Computed values

According to r2SCAN shifted to the HSE06 gap, BaAg(SeO3)2 [C2/c] has a refractive index at long wavelengths of 1.95, an electronic permittivity of 3.81, a refractive index at 589 nm of 2.31, a birefringence at long wavelengths of 0.444, a birefringence at 589 nm of 1.228 and an onset of direct absorption at 1 per μm of 2.28 eV.

According to r2SCAN, HfRhPdAu [Pmmm] has an absorption of a small sphere in water (400 to 700 nm) of 6.3 μm²/μm³ and an absorption of a small sphere in water (700 to 1350 nm) of 1.5 μm²/μm³.

At the r2SCAN level, VMo2B2 [P4/mbm] shows an absorption of a small sphere in water (400 to 700 nm) of 12 μm²/μm³ and an absorption of a small sphere in water (700 to 1350 nm) of 4.2 μm²/μm³.

According to r2SCAN, Zr2PtZn [P4/mmm] has a nearest neighbours (Zr–Pt) of 2.88 Å and a nearest neighbours (Zr–Zn) of 2.89 Å.

According to r2SCAN+rVV10, TmOI [P4/nmm] (remark: 4f levels left out) has a gap slope with pressure of 3.4 meV/GPa, a theoretical gap slope with log volume of -0.10 eV, a theoretical least direct gap slope with log volume of 2.12 eV and a hydrostatic bulk modulus of 29.6 GPa.

According to r2SCAN, CaLaAgAu [F-43m] has a plasma frequency of 4.56 eV, a rms Fermi velocity of 5.33 ×10⁵ m/s and a resistivity times mean free path of 13.1 ×10⁻¹⁶ Ω m².

According to r2SCAN, Ca2HfPt4Si3 [P-4m2] has a quadrupole coupling size (Hf) of 579 MHz and a highest NQR line (Hf) of 124 MHz.

At the HSE06 level, RbAgThS3 [Cmcm] shows a theoretical band gap of 3.38 eV.

At the r2SCAN+rVV10 level, Fr2NaSbBr6 [Fm-3m] shows a mean electron effective mass of 0.46 electron masses.

According to r2SCAN+rVV10, MgSn2Sb2 [Cmc2_1] has a mean Bader basin volume (Mg) of 7.9 Å³, a mean Bader basin volume (Sn) of 28.3 Å³ and a mean Bader basin volume (Sb) of 38.9 Å³.

At the r2SCAN+rVV10 level, Dy7C2OI12 [P-1] shows a formation energy of -1.67 eV per atom.

At the r2SCAN level, Mn6Co5Pt [Immm] shows a mean Bader basin volume (Mn) of 10.5 Å³, a mean Bader basin volume (Co) of 12.6 Å³ and a mean Bader basin volume (Pt) of 19.1 Å³.

At the r2SCAN level, Rb3DyHo2O6 [C2/m] shows an electron density of states mass of 1.3 m_e, an effective density of conduction states at 300 K of 3.7e+19 per cm³, a distance to the next conduction band of 0.91 eV, a hole mass of 2.3 m_e, a hole density of states mass of 6.7 m_e and an effective density of valence states at 300 K of 4.3e+20 per cm³.

According to r2SCAN, NpRuSbH2 [Cmcm] has a formation energy of -0.52 eV per atom.

According to r2SCAN, hilgardite-type Ba2B5O9Cl has an electrons per atom (filled shells, Ba 5p) of 5.9, a band centre from the valence band top (filled shells, Ba 5p) of -10.08 eV, an electrons per atom (filled shells, B 2p) of 1.1, a band centre from the valence band top (filled shells, B 2p) of -5.09 eV, an electrons per atom (filled shells, O 2p) of 5.0 and a band centre from the valence band top (filled shells, O 2p) of -2.85 eV.

At the r2SCAN level, CsAgC2 [P4_2/mmc] shows a field gradient Vzz (C) of -4.80 ×10²¹ V/m² and a field gradient's asymmetry (C) of 0.02.

At the r2SCAN level, Pa2S5 [C2/c] shows an electron density of states mass of 8.9 m_e, an effective density of conduction states at 300 K of 6.7e+20 per cm³, a distance to the next conduction band of 0.00 eV, a hole mass of 0.36 m_e, a hole density of states mass of 0.40 m_e and an effective density of valence states at 300 K of 6.3e+18 per cm³.

According to r2SCAN, ScAgZn [P6_3/mmc] has a permittivity at 633 nm (ε1) of -6.3 and a permittivity at 633 nm (ε2) of 13.

At the r2SCAN level, V5Fe6Sn [Immm] shows a formation energy of -0.02 eV per atom.

At the r2SCAN level, CaMgIrSn [Cmc2_1] shows a colour CIELAB (L*) of 73, a colour CIELAB (a*) of 4, a colour CIELAB (b*) of 5 and a colour CIELAB (C*) of 6.

At the r2SCAN level, La2CuAg [Pmc2_1] shows a formation energy of -0.20 eV per atom.

At the r2SCAN level, Hf2TiFe [Imm2] shows a formation energy of -0.04 eV per atom.

According to r2SCAN, La7In3 [Immm] has a mean Bader charge (La) of 0.72 e and a mean Bader charge (In) of -1.68 e.

At the r2SCAN level, Ta2NiSi [Amm2] shows a mean Bader basin volume (Ta) of 14.7 Å³, a mean Bader basin volume (Ni) of 14.1 Å³ and a mean Bader basin volume (Si) of 15.3 Å³.

According to r2SCAN, Sc2GaSi [Amm2] has a mean interband ε2 from 800 to 2500 nm of 21.

At the r2SCAN+rVV10 level, C11H13N3O8 [P-1] shows a nearest neighbours (H–O) of 0.97 Å, a nearest neighbours (H–N) of 1.01 Å, a nearest neighbours (C–H) of 1.08 Å, a nearest neighbours (C–O) of 1.21 Å and a nearest neighbours (C–N) of 1.33 Å.

At the r2SCAN level, Sc3Rh2Ge3 [Cmcm] shows an electrons per atom (filled shells, Ge 4p) of 3.1 and a band centre from the Fermi level (filled shells, Ge 4p) of -3.26 eV.

According to r2SCAN+rVV10, C10H16O5 [P21] has a mean electron effective mass of 16.00 electron masses.

According to r2SCAN+rVV10, C6H5O7PSSn2 [P-1] has a gap slope with pressure of -230 meV/GPa, a theoretical gap slope with log volume of 3.44 eV, a theoretical least direct gap slope with log volume of 2.75 eV and a hydrostatic bulk modulus of 15.0 GPa.

According to r2SCAN+rVV10 shifted to the HSE06 gap, K3Li3MgBr8 [R-3m] has a refractive index at 589 nm (across c) of 1.74 and a refractive index at 589 nm (along c) of 1.75.

According to r2SCAN, Ca5Ge5Si2 [C2/m] has a unscreened plasma energy of free electrons of 3.00 eV, a least unscreened plasma energy over polarisations of 1.91 eV, a lowest plasmon of 13.87 eV, a sunlight absorbed by an opaque piece of 49 %, a daylight through a 10 nm film of 24 % and a width of hyperbolic range of 0.00 eV.

According to r2SCAN+U, Sr4Sn3VO12 [Fmmm] has a nearest neighbours (V–O) of 1.94 Å, a nearest neighbours (Sn–O) of 2.00 Å and a nearest neighbours (Sr–O) of 2.83 Å.